Computed values

When cubic RbCaF$_{3}$ is calculated with PBE, the bulk modulus B$_{0}$ is 47 GPa. In the lab, it shows a bulk modulus of 50.33 GPa (perovskite, 298 K, adiabatic, ultrasonic pulse).
When HfRhGa$_{5}$ in P4/mmm, no. 123 is calculated with r2SCAN, the bulk modulus B$_{0}$ is 121 GPa.
When elpasolite Rb$_{2}$NaYF$_{6}$ is calculated with r2SCAN, the bulk modulus B$_{0}$ is 41 GPa.
When NiMn(BO$_{3}$)$_{2}$ in R-3, no. 148 is calculated with r²SCAN+U, the bulk modulus B$_{0}$ is 184 GPa.
We ran PBE on LuAlSi in Cmcm and found that its bulk modulus B$_{0}$ is 93 GPa.
We ran r2SCAN on TlUO3Cl in P21/m and found that its bulk modulus B$_{0}$ is 30 GPa.
When LaScTa2N5 in Cmcm is calculated with PBE, the bulk modulus B$_{0}$ is 214 GPa.
When Co$_{2}$Ni$_{3}$Al$_{6}$ in P4/mmm, no. 123 is calculated with r2SCAN, the bulk modulus B$_{0}$ is 156 GPa.
We ran r2SCAN on La2CoFeO6 in R-3 and found that its bulk modulus B$_{0}$ is 182 GPa.
We ran r2SCAN on NaCaGa$_{2}$Sn$_{2}$ in P6$_{3}$/mmc, no. 194 and found that its bulk modulus B$_{0}$ is 34 GPa.
When LiAuAl$_{2}$ in Fm-3m, no. 225 is calculated with r2SCAN, the bulk modulus B$_{0}$ is 96 GPa.
We ran r2SCAN on LaB$_{4}$C$_{2}$ in I4/mmm, no. 139 and found that its bulk modulus B$_{0}$ is 223 GPa.
When VCoB in Pnma is calculated with r2SCAN, the bulk modulus B$_{0}$ is 284 GPa.
When spinel Ni$_{3}$O$_{4}$ is calculated with PBE, the bulk modulus B$_{0}$ is 186 GPa.
We ran r2SCAN on Te$_{4}$O$_{11}$F$_{2}$ in C2/c, no. 15 and found that its bulk modulus B$_{0}$ is 101 GPa.
We ran r²SCAN+U on Cu$_{3}$Fe$_{5}$O$_{12}$ in Im-3, no. 204 and found that its bulk modulus B$_{0}$ is 198 GPa.
We ran PBE on LuTaCS in R3m, no. 160 and found that its bulk modulus B$_{0}$ is 166 GPa.
We ran r2SCAN on VMnSi$_{4}$ in Cmmm, no. 65 and found that its bulk modulus B$_{0}$ is 202 GPa.
When EuRe4B4 in P42/n is calculated with PBE, the bulk modulus B$_{0}$ is 245 GPa.
We ran r²SCAN+rVV10 on pyrite-type CdS$_{2}$ in Pa-3, no. 205 and found that its bulk modulus B$_{0}$ is 71 GPa.
When LiTi$_{3}$O$_{2}$N$_{2}$ in C2/m, no. 12 is calculated with r2SCAN, the bulk modulus B$_{0}$ is 228 GPa.
We ran r²SCAN+rVV10 on Tl2AgGaF6 in R-3 and found that its bulk modulus B$_{0}$ is 60 GPa.
When KGd(SeO$_{4}$)$_{2}$ in P-3m1, no. 164 is calculated with r2SCAN, the bulk modulus B$_{0}$ is 28 GPa.
We ran r2SCAN on Li$_{3}$Pt$_{2}$Au$_{7}$ in P4/mmm, no. 123 and found that its bulk modulus B$_{0}$ is 133 GPa.